First-principles data

Within N12, a neutral Mn-site vacancy (next to 4 Co and 4 Mn) in Mn2CoIn [F-43m] (supercell size: 32 atoms, reference: pure elements) (remark: doubtful: it includes the strain energy of another functional's geometry) is found to have a defect formation enthalpy ΔHf of 2.27 eV. Within optB86b-vdW, neutral O in an interstitial position in Ga2AlTe3 [C2/m] (supercell size: 36 atoms, reference: pure elements) (remark: doubtful: it includes the strain energy of another functional's geometry) is found to have a defect formation enthalpy ΔHf of -3.48 eV. Within HSE06, a neutral Mg-site vacancy in MgZr3 [Pmmn] (32-atom simulation cell, Mg-rich chemical potentials) (remark: doubtful: it includes the strain energy of another functional's geometry) is found to have a defect formation enthalpy ΔHf of 2.86 eV. The neutral Ni self-interstitial in SrNiGe2 [P2/m] (supercell size: 32 atoms, reference: pure elements) was studied in PBEsol, where its defect formation enthalpy ΔHf equals 0.93 eV. Within r2SCAN+D3(BJ)-ATM+SOC, neutral C in an interstitial position in Sr3LaPt8 [Cm] (supercell size: 36 atoms, reference: pure elements) (remark: doubtful: it includes the strain energy of another functional's geometry) is found to have a defect formation enthalpy ΔHf of 1.79 eV. Within r2SCAN, a neutral Cu interstitial in AgCuIn4 [Cccm] (36-atom cell, from the pure elements) is found to have a defect formation enthalpy ΔHf of 0.69 eV. A neutral Ga-on-Sc antisite defect in Y2ScGaN [P4/mmm] (supercell size: 30 atoms, reference: pure elements) was studied in PBEsol, where its defect formation enthalpy ΔHf equals 1.78 eV. Neutral H in an interstitial position in YGa2Sb [P4/mmm] (supercell size: 32 atoms, reference: pure elements) was studied in HSE06 (remark: doubtful: it includes the strain energy of another functional's geometry), where its defect formation enthalpy ΔHf equals 1.19 eV. Within PET-MAD-S 1.6 (machine-learned potential), a neutral Ir-on-Ca antisite defect (15-fold site) in Ca3Ir2Si4 [C2/m] (supercell size: 27 atoms, reference: pure elements) is found to have a defect formation enthalpy ΔHf of 2.32 eV. A neutral Mg-site vacancy in Mg3Y3IrPt2 [P31m] (supercell size: 27 atoms, reference: pure elements) was studied in HSE06 (remark: doubtful: it includes the strain energy of another functional's geometry), where its defect formation enthalpy ΔHf equals 1.74 eV. A neutral Ba-site vacancy (next to 10 Ba and 2 Ca) in ordered Ba0.875Ca0.125 [Fm-3m] (32-atom simulation cell, Ba-rich chemical potentials) was studied in rev-vdW-DF2, where its defect formation enthalpy ΔHf equals 1.09 eV. Within r2SCAN+D3(BJ), a neutral Nb-site vacancy in Nb2RuSi2 [C2/m] (supercell size: 30 atoms, reference: pure elements) is found to have a defect formation enthalpy ΔHf of 3.32 eV. A neutral Ge-site vacancy in Mn4FeGe3 [P-31m] (supercell size: 32 atoms, reference: pure elements) was studied in PBEsol, where its defect formation enthalpy ΔHf equals 2.54 eV. A neutral Al-on-Ag antisite defect in Ti2AgAl3 [P3m1] (supercell size: 24 atoms, reference: pure elements) was studied in BEEF-vdW, where its defect formation enthalpy ΔHf equals 0.18 eV. Within HSE06, a neutral Mo-site vacancy in ordered TaW1.5Mo0.5N3 [P3m1] (supercell size: 48 atoms, reference: pure elements) (remark: doubtful: it includes the strain energy of another functional's geometry) is found to have a defect formation enthalpy ΔHf of -0.09 eV. A neutral Hf-site vacancy (3-fold site) in Hf4C3S [R-3m] (supercell size: 32 atoms, reference: pure elements) was studied in PBEsol, where its defect formation enthalpy ΔHf equals 3.46 eV. Within LAK, a neutral Te-site vacancy (site 3 of 6) in Mg3Cd2HgTe6 [Cm] (supercell size: 36 atoms, reference: pure elements) (remark: doubtful: it includes the strain energy of another functional's geometry) is found to have a defect formation enthalpy ΔHf of 1.70 eV. Within r2SCAN, a neutral Ti-on-Nb antisite (next to 4 Nb and 10 Ti) in Ti5Nb5Mo2 [C2/m] (36-atom cell, from the pure elements) is found to have a defect formation enthalpy ΔHf of 0.12 eV. Within WC, a neutral F-site vacancy in lanthanum fluorosulfide [P6_3/mmc] (supercell size: 24 atoms, reference: pure elements) is found to have a defect formation enthalpy ΔHf of 5.74 eV. Within PBEsol, a neutral Co-site vacancy in VCoPtPd [I-4m2] (supercell size: 32 atoms, reference: pure elements) (remark: doubtful) is found to have a defect formation enthalpy ΔHf of 1.51 eV. A neutral Zr-on-Rh antisite defect in MgZrRuRh [P4mm] (supercell size: 32 atoms, reference: pure elements) was studied in r2SCAN, where its defect formation enthalpy ΔHf equals 1.98 eV. A neutral Pb-site vacancy (site 2 of 3) in Pb5Sn2S7 [P-1] (supercell size: 28 atoms, reference: pure elements) was studied in HSE06 (remark: doubtful: it includes the strain energy of another functional's geometry), where its defect formation enthalpy ΔHf equals 1.36 eV. Within GAM, the neutral N self-interstitial in Zr4Mo4CN7 [Pm] (supercell size: 32 atoms, reference: pure elements) (remark: doubtful: it includes the strain energy of another functional's geometry) is found to have a defect formation enthalpy ΔHf of 0.89 eV. Within PBEsol, a neutral Al-site vacancy (site 3 of 4) in ordered Sc0.25Ga0.125Al0.625N [Cm] (supercell size: 32 atoms, reference: pure elements) (remark: doubtful) is found to have a defect formation enthalpy ΔHf of 9.04 eV. Within HSE06, neutral H in an interstitial position in Zr2NbSi2 [P4/mbm] (supercell size: 30 atoms, reference: pure elements) (remark: doubtful: it includes the strain energy of another functional's geometry) is found to have a defect formation enthalpy ΔHf of -1.00 eV. Within SCAN+rVV10, a neutral Se-site vacancy (2-fold site) in GaSeS [P1] (supercell size: 36 atoms, reference: pure elements) (remark: doubtful: it includes the strain energy of another functional's geometry) is found to have a defect formation enthalpy ΔHf of 0.92 eV. Within r2SCAN+D4, a neutral Zn-site vacancy (site 1 of 2) in ordered Mg0.25Cd0.25Zn0.5Te [Pm] (supercell size: 32 atoms, reference: pure elements) is found to have a defect formation enthalpy ΔHf of 2.83 eV. Within PET-OMat-S (machine-learned potential), a neutral La-site vacancy in Mg6La2Si3 [P31m] (supercell size: 66 atoms, reference: pure elements) is found to have a defect formation enthalpy ΔHf of 3.28 eV. Within LDA, a neutral In-site vacancy (site 2 of 2) in In2AlSb3 [Pmmn] (supercell size: 24 atoms, reference: pure elements) is found to have a defect formation enthalpy ΔHf of 0.84 eV. Within PBEsol, a neutral Ti-on-Nb antisite defect in TiNbC2 [P4/mmm] (supercell size: 32 atoms, reference: pure elements) is found to have a defect formation enthalpy ΔHf of -0.50 eV. The neutral Zn self-interstitial in Mg2Zn4S3Se3 [Pm] (supercell size: 24 atoms, reference: pure elements) was studied in PET-OMAD-S (machine-learned potential), where its defect formation enthalpy ΔHf equals 2.61 eV. A neutral S-site vacancy (next to 1 Cd and 3 Zn) in ordered Cd0.25Zn0.75S0.75Se0.25 [Amm2] (supercell size: 32 atoms, reference: pure elements) was studied in r2SCAN, where its defect formation enthalpy ΔHf equals 3.00 eV.